Simulation summary

rev-vdW-DF2 run on solid Co(tBu-dad)2, P212121 molecular crystal, primitive cell of 4 formula units (remark: this method missed its lab check on differences between like compounds; this functional's sublimation energies depend on the pseudopotentials) finished: static sublimation energy (no vibrations) = 127.1 kJ/mol, sublimation enthalpy at 298 K (estimated as the static energy minus 2RT) = 122.2 kJ/mol, energy to separate the crystal into unrelaxed molecules = 129.0 kJ/mol, energy change of a free molecule on relaxing from its shape in the crystal = -1.9 kJ/mol
rev-vdW-DF2 run on solid Hf(C8H14NO2)2(OtBu)2 (C8H14NO2 has SMILES CC1(C)COC(C(C)(C)[O-])=N1), crystalline molecular solid, P21/c symmetry, primitive-cell Z = 4 (remark: this method missed its lab check on differences between like compounds; this functional's sublimation energies depend on the pseudopotentials) finished: static sublimation energy (no vibrations) = 136.7 kJ/mol, sublimation enthalpy at 298 K (estimated as the static energy minus 2RT) = 131.8 kJ/mol, energy to separate the crystal into unrelaxed molecules = 141.7 kJ/mol, energy change of a free molecule on relaxing from its shape in the crystal = -5.0 kJ/mol
rev-vdW-DF2 run on sublimation 1/3 Cu3(C5H7N2)3(s) → CuC5H7N2(g) (C5H7N2 has SMILES Cc1cc(C)[n-]n1), crystalline molecular solid, P-1 symmetry, primitive-cell Z = 2 (remark: this method missed its lab check on differences between like compounds; this functional's sublimation energies depend on the pseudopotentials) finished: static sublimation energy (no vibrations) = 336.4 kJ/mol, sublimation enthalpy at 298 K (estimated as the static energy minus 2RT) = 331.4 kJ/mol
r2SCAN-D4//rev-vdW-DF2 run on GeBr4 (solid), molecular crystal, space group Pa-3, 8 formula units per primitive cell (remark: the same calculation in rev-vdW-DF2 missed its lab check on differences between like compounds) finished: static sublimation energy (no vibrations) = 54.6 kJ/mol, sublimation enthalpy at 298 K = 49.7 kJ/mol, D4 dispersion part of the static sublimation energy = 35.6 kJ/mol
PBE0-D4//rev-vdW-DF2 run on solid Zn(tmeda)(C3H9SeSi)2 (C3H9SeSi has SMILES C[Si](C)(C)[Se-]), molecular crystal, P21/c, Z = 4 (primitive cell), ordered model of the disordered structure (remark: the same calculation in rev-vdW-DF2 missed its lab check on differences between like compounds) finished: static sublimation energy (no vibrations) = 129.1 kJ/mol, sublimation enthalpy at 298 K (estimated as the static energy minus 2RT) = 124.2 kJ/mol, D4 dispersion part of the static sublimation energy = 118.8 kJ/mol
r2SCAN+rVV10//rev-vdW-DF2 run on sublimation 1/2 Ta2(NEt2)4Cl6(s) → TaC8Cl3H20N2(g), crystalline molecular solid, P-1 symmetry, primitive-cell Z = 2 (remark: the same calculation in rev-vdW-DF2 missed its lab check on differences between like compounds) finished: static sublimation energy (no vibrations) = 132.7 kJ/mol, sublimation enthalpy at 298 K (estimated as the static energy minus 2RT) = 127.7 kJ/mol
rev-vdW-DF2 run on solid Cu2(C8H18Si2)2(C2O4) (C8H18Si2 has SMILES C[Si](C)(C)C#C[Si](C)(C)C, C2O4 has SMILES O=C([O-])C(=O)[O-]), molecular crystal, space group C2/c, 2 formula units per primitive cell (remark: this method missed its lab check on differences between like compounds; this functional's sublimation energies depend on the pseudopotentials) finished: static sublimation energy (no vibrations) = 182.5 kJ/mol, sublimation enthalpy at 298 K (estimated as the static energy minus 2RT) = 177.5 kJ/mol, energy to separate the crystal into unrelaxed molecules = 191.5 kJ/mol, energy change of a free molecule on relaxing from its shape in the crystal = -9.1 kJ/mol
r2SCAN+rVV10//rev-vdW-DF2 run on solid Al2Cu2(OtBu)8, molecular crystal, sp. gr. P-1, Z(primitive) = 1 (remark: the same calculation in rev-vdW-DF2 missed its lab check on differences between like compounds; the crystal's bond lengths may be wrong, to judge by measurements) finished: static sublimation energy (no vibrations) = 181.2 kJ/mol, sublimation enthalpy at 298 K (estimated as the static energy minus 2RT) = 176.3 kJ/mol
rev-vdW-DF2 run on the sublimation 1/2 Ga2(NEt2)2(tBu)2Cl2(s) → GaC8ClH19N(g), molecular crystal, space group P-1, 1 formula unit per primitive cell (remark: this method missed its lab check on differences between like compounds; this functional's sublimation energies depend on the pseudopotentials) finished: static sublimation energy (no vibrations) = 168.2 kJ/mol, sublimation enthalpy at 298 K = 162.5 kJ/mol
rev-vdW-DF2 run on solid Al(hfac)3, molecular crystal, SG P21/c, 4 f.u./primitive cell, hypothetical packing modeled on the Cr analog (remark: this method missed its lab check on differences between like compounds; this functional's sublimation energies depend on the pseudopotentials) finished: static sublimation energy (no vibrations) = 121.3 kJ/mol, sublimation enthalpy at 298 K = 115.5 kJ/mol, energy to separate the crystal into unrelaxed molecules = 127.9 kJ/mol, energy change of a free molecule on relaxing from its shape in the crystal = -6.6 kJ/mol
rev-vdW-DF2 run on solid Mg(C5Me5)2, molecular crystal, space group P21/c, 6 formula units per primitive cell (remark: this method missed its lab check on differences between like compounds; this functional's sublimation energies depend on the pseudopotentials) finished: static sublimation energy (no vibrations) = 111.6 kJ/mol, sublimation enthalpy at 298 K (estimated as the static energy minus 2RT) = 106.6 kJ/mol, energy to separate the crystal into unrelaxed molecules = 117.2 kJ/mol, energy change of a free molecule on relaxing from its shape in the crystal = -5.5 kJ/mol
PBE0-D4//rev-vdW-DF2 run on solid Zr(C5H5)(NMe2)2Cl, molecular crystal, space group P21/c, 4 formula units per primitive cell, hypothetical packing copied from the Ti analogue (remark: the same calculation in rev-vdW-DF2 missed its lab check on differences between like compounds) finished: static sublimation energy (no vibrations) = 84.0 kJ/mol, sublimation enthalpy at 298 K (estimated as the static energy minus 2RT) = 79.0 kJ/mol, D4 dispersion part of the static sublimation energy = 83.3 kJ/mol
rev-vdW-DF2 run on solid In(C15H27P2) (C15H27P2 has SMILES CC(C)(C)c1pc(C(C)(C)C)c(C(C)(C)C)[p-]1), molecular crystal, P-1, Z = 2 (primitive cell), ordered model of the disordered structure (remark: this method missed its lab check on differences between like compounds; this functional's sublimation energies depend on the pseudopotentials) finished: static sublimation energy (no vibrations) = 125.7 kJ/mol, sublimation enthalpy at 298 K (estimated as the static energy minus 2RT) = 120.7 kJ/mol, energy to separate the crystal into unrelaxed molecules = 129.9 kJ/mol, energy change of a free molecule on relaxing from its shape in the crystal = -4.2 kJ/mol
r2SCAN-D4//rev-vdW-DF2 run on sublimation Al2(C4H7O2)2(Et)4(s) → Al2(C4H7O2)2(Et)4(g) (C4H7O2 has SMILES CC(=O)C(C)[O-]), molecular crystal, P-1, Z = 2 (primitive cell), ordered model of the disordered structure (remark: the same calculation in rev-vdW-DF2 missed its lab check on differences between like compounds) finished: static sublimation energy (no vibrations) = 140.1 kJ/mol, sublimation enthalpy at 298 K (estimated as the static energy minus 2RT) = 135.2 kJ/mol, D4 dispersion part of the static sublimation energy = 74.8 kJ/mol
PBE0-D4//rev-vdW-DF2 run on solid Al(C9H21Si2)3 (C9H21Si2 has SMILES C[Si](C)(C)C=C[CH-][Si](C)(C)C), crystalline molecular solid, P-1 symmetry, primitive-cell Z = 2 (remark: the same calculation in rev-vdW-DF2 missed its lab check on differences between like compounds) finished: static sublimation energy (no vibrations) = 142.8 kJ/mol, sublimation enthalpy at 298 K (estimated as the static energy minus 2RT) = 137.8 kJ/mol, D4 dispersion part of the static sublimation energy = 180.7 kJ/mol
r2SCAN+rVV10//rev-vdW-DF2 run on solid Cu(C7H10F6NO2)2 (C7H10F6NO2 has SMILES COCCNCC([O-])(C(F)(F)F)C(F)(F)F), molecular crystal, space group P-1, 3 formula units per primitive cell (remark: the same calculation in rev-vdW-DF2 missed its lab check on differences between like compounds) finished: static sublimation energy (no vibrations) = 178.9 kJ/mol, sublimation enthalpy at 298 K = 173.5 kJ/mol